| Compound | Symmetry | System | Method | Remark | Result | experiment |
|---|---|---|---|---|---|---|
| monoclinic ordered Hf1.25Zr0.75O | Cm | - | SevenNet-0 (machine-learned potential) | - | ΔE_f -1.74 eV/atom | - |
| orthorhombic HfSnGe2O8 | Cmm2 | - | DFT (r2SCAN) | - | harmonic average of the effective mass of holes over crystal directions 1.709 m_0 | - |
| monoclinic CsRb2InBr2Cl2 | P2/m | - | r2SCAN+rVV10 | doubtful | harmonic average of the effective mass of holes over crystal directions 2.022 m_0 | - |
| cubic Zr6InSi | Pm-3 | - | DFT-PBEsol | - | lowest zone-center optical phonon frequency (negative if imaginary) 95.52 1/cm | - |
| Sn3S2Se2Te2 | P3m1 | on the lattice of Pt3S2Se2Te2 | HSE06+D3(BJ) | doubtful: it relaxed to a cell whose proportions differ from the given one's by over 8% | D(E) averaged from about 0.2 eV below to about 0.2 eV above E_F 0.216 states/eV per atom | - |
| Ti2TaMoC4 | P2/m | - | optB88-vdW | - | theoretical band gap 0.00 eV | - |
| monoclinic In4AlGaN6 | Pm | ε_[100] = -1%, uniaxial | hybrid DFT (HSE06) | - | cell length a 5.833 Å; cell length b 3.396 Å; c lattice constant 8.330 Å; mass density 6.441 g/cm3; average nearest-neighbor distance 2.012 Å; minimum first-shell distance around N 1.903 Å | - |
| CGe2Pb3Si2 | Cm | - | DFT (r2SCAN) | - | mass density 7.026 g/cm3; average nearest-neighbor distance 2.263 Å; cell length a 8.216 Å; cell length b 8.322 Å; c lattice constant 7.037 Å; β angle of the conventional unit cell 124.9 degrees | - |
| trigonal Ta2Si3C5 | P3m1 | - | DFT (r2SCAN) | - | lowest zone-center optical phonon frequency (negative if imaginary) 61.68 1/cm | - |
| B4N2AsP | Pm | at 4.5 GPa | DFT-PBEsol | - | lowest zone-center optical phonon frequency (negative if imaginary) 158.1 1/cm | - |
| tetragonal KBaSb | P4/nmm | - | DFT (r2SCAN) | - | ΔE_f -0.89 eV/atom | - |
| rhombohedral NaScS2 | R-3m | fixed NaAlS2 cell | hybrid DFT (HSE06) | - | theoretical band gap 2.14 eV | - |
| Ag2B2Te3Se | C2 | - | SevenNet-l3i5 (machine-learned potential) | - | B_0 40 GPa | - |
| rhombohedral Ge2InSbSe5 | R3m | - | optB86b-vdW | doubtful: it includes the strain energy of another functional's geometry | ΔE_f -0.31 eV/atom | - |
| rhombohedral Pt6SnPb5 | R32 | - | r2SCAN+SOC | - | D(E) averaged from about 0.4 eV below to about 0.4 eV above E_F 0.432 states/eV per atom | - |
| rhombohedral SrPtH2 | R-3m | - | PET-MAD-S 1.6 (machine-learned potential) | - | ΔE_f -0.64 eV/atom | - |
| cubic ordered GaSb0.75P0.25 | P-43m | uniaxial [111] strain of -4.5%, laterally clamped | DFT (r2SCAN) | - | average nearest-neighbor distance 2.459 Å; minimum first-shell distance around Sb 2.567 Å; longest Sb bond length in the first coordination shell 2.609 Å | - |
| tetragonal TiIn4N5 | I-4m2 | - | PET-MAD-S 1.6 (machine-learned potential) | without LO-TO splitting | highest-frequency Γ mode without LO–TO splitting 609 1/cm | - |
| trigonal Ta2ZrCN2 | P3m1 | - | DFT-PBEsol | - | atomic volume 11.1 Å³/atom | - |
| monoclinic Na3ZnF6 | C2/m | - | vdW-DF-C09 | - | ΔE_f -2.53 eV/atom | - |
| orthorhombic TiNiCu | Cmcm | - | EAM (force field) | doubtful: it relaxed to a cell whose proportions differ from the given one's by over 8% | lowest zone-center optical phonon frequency (negative if imaginary) 46.90 1/cm | - |
| KCuO | I4/mmm | -1.5% biaxial strain in the (001) plane | DFT-PBEsol | without LO-TO splitting | highest-frequency Γ mode without LO–TO splitting 620 1/cm | - |
| monoclinic Cs2Al2P2S | C2/m | (001)-plane biaxial strain: -1% | DFT-PBEsol | - | atomic volume 26.8 Å³/atom | - |
| Au2AlGaSSe3 | P1 | - | DFT-PBEsol | - | average distance from Al to its 4 nearest neighbors 2.393 Å | - |
| monoclinic Zn2La2CuAgP4 | Cm | - | MACE-MPA-0 (machine-learned potential) | - | lowest zone-center optical phonon frequency (negative if imaginary) 69.72 1/cm | - |
| BaSrCa2Sb2 | I4mm | - | AM05 | doubtful: it includes the strain energy of another functional's geometry | enthalpy of mixing ΔH_mix from the I4/mmm end members SrCaSb and BaCaSb 4.720 meV per atom | - |
| Ba4Zn2Sb3P | Cm | - | hybrid DFT (HSE06) | - | ΔE_f -1.02 eV/atom | - |
| trigonal InAl2BAs4 | P3m1 | - | DFT (r2SCAN) | - | atomic volume 22.0 Å³/atom | - |
| trigonal Na2TeI6 | P-31m | - | r2SCAN+D3(BJ) | - | theoretical direct gap E_g,dir 2.139 eV | - |
| cubic Fr2LuAgBr6 | Fm-3m | uniaxial [110] strain of +1.5%, laterally clamped | DFT-PBEsol | - | energy relative to the unstrained structure 0.899 meV per atom; longitudinal stress in uniaxial tension (+) or compression (−) 0.555 GPa | - |
| Pd2Si | P-62m | - | DFT-PBEsol | - | electron-phonon resistivity at 300 K 20.2 micro-ohm cm | resistivity 30 μΩ cm (single crystal, high-purity bulk) |
| hexagonal ordered Si0.5Sn0.5 | P-6m2 | - | B3PW91 | - | theoretical direct gap E_g,dir 1.077 eV | - |